First-principles data

An O atom (bonded to 1 In, 1 Ga and 2 Zn; 3.78 Å from the defect) at interstitial H (charge +1; as a hydroxyl; nearest metals In at 2.3 Å, Zn at 2.4 Å, Zn at 2.4 Å, Ga at 2.7 Å and In at 2.8 Å) in amorphous InGaZnO4 cooled from the melt at 3 K/ps was studied in LAK on r²SCAN geometries (remark: such values missed their lab check; a learned potential made the glass; includes a lasting rearrangement of the glass), where its quadrupole coupling C_Q of ¹⁷O equals -2.51 MHz.

Within DFT (r2SCAN), an O atom (bonded to 1 Ga and 3 Zn; 3.27 Å from the defect) at an O vacancy (charge 0; the missing O was bonded to 4 Zn; nearest metals Zn at 1.5 Å, Zn at 1.5 Å, Zn at 1.8 Å, Ga at 2.9 Å and Zn at 3.0 Å) in gallium zinc oxide (amorphous, 1 Ga per 2 Zn) (remark: such values missed their lab check; a learned potential made the glass; the sign means little, as η is near 1) is found to have a quadrupole coupling C_Q of ¹⁷O of 3.31 MHz and a field-gradient asymmetry η of 0.93.

An O atom (bonded to 2 In and 1 Ga; to 3 In and 1 Ga without the defect; 2.77 Å from the defect) at an O vacancy (charge 0; the missing O was bonded to 2 In and 1 Ga; nearest metals In at 1.7 Å, In at 1.9 Å, Ga at 2.3 Å, In at 3.3 Å and In at 3.7 Å) in amorphous In-Ga-Zn oxide (In:Ga:Zn = 3:1:2) was studied in DFT (r2SCAN) (remark: such values missed their lab check; a learned potential made the glass; it may ionize in a larger cell), where its quadrupole coupling C_Q of ¹⁷O equals -4.29 MHz and its field-gradient asymmetry η equals 0.58.

An O atom (bonded to 1 In, 1 Ga and 1 Zn at 1.92 to 2.05 Å) in amorphous oxide with a metal composition of In:Ga:Zn = 1:3:2 (defect-free, melt-quenched sample 7) was studied in DFT (r2SCAN) (remark: such values missed their lab check; a learned potential made the glass), where its quadrupole coupling C_Q of ¹⁷O equals -3.96 MHz and its field-gradient asymmetry η equals 0.80.